Compound	Space group	Case	Functional	Conduction band minimum below the vacuum level [eV]
cadmium monoxide (CdO)	I4/m, #87	(110) surface, 12.8 Å film	r²SCAN	4.83
Sr3SSe2(11-20) slab	P-3m1, #164	10.8 Å film	r²SCAN+D3(BJ)-ATM	1.97
cesium dibromoiodate(I) (CsIBr2)	R-3m, #166	(11-20) surface, 9.6 Å film	HSE06	3.73
ZnLiNaSe2(110) slab	C2/m, #12	15.2 Å film	HISS	2.88
CdMgSTe(11-20) slab	R3m, #160	10.8 Å film	AM05	3.54
CdSbSe2I	C2/m	(110) surface, 7.9 Å film	PBEsol	4.26
SnHgS2	P-3m1	(10-10) surface, 12.6 Å film	HSE06	4.95
BiSrO3	-	(11-20) thin film, about 12 Å thick (on the ordered crystal's own axes), with Se for the outermost O	HISS	5.03
Cd2PbSTe2(11-20) slab	P3m1, #156	4.7 Å film	TASK	2.39
Cd2HgS2Te	I-4m2	(100) surface, 4.3 Å film	vdW-DF3-opt1	4.35
AgCsTeS3(001) slab	P21/c, #14	8.2 Å film	HISS+SOC	2.54
BiNO4	Aem2	sheet, 2 layers	r²SCAN+D3(BJ)	5.15
niobium(IV) oxide (NbO2)	P21/c, #14	(001) surface, 10.1 Å film	vdW-DF3-opt1	4.45
SnAg2Se2Te(010) slab	Cmc21, #36	11.3 Å film	HSE06	4.37
TiPrNaO4(100) slab	P4/nmm, #129	7.4 Å film	r²SCAN	2.11
CaMg5P4	P-3m1	(11-20) surface, 4.2 Å film	r²SCAN	2.81
SrHN	Cmcm	(010) surface, 12.6 Å film	r²SCAN	1.17
CdI2	-	Br substituting for I in a sheet, 1 in 24	HISS	3.55
Rb2N3I(100) slab	P4/mbm, #127	6.2 Å film	HSE06	1.24
MnKSbI6(11-20) slab	P312, #149	11.3 Å film	HSE06	3.81
HgCdS2(110) slab	I-42d, #122	8.3 Å film	r²SCAN	4.53
ZnCsI3(001) slab	C2/m, #12	12.3 Å film	PBEsol	2.39
double perovskite NbAlCa2O6(010) slab	-	10.8 Å film	HSE06	2.44
Ge2ZrF8	C2/m, #12	ultrathin sheet, 1 layer	vdW-DF2	2.80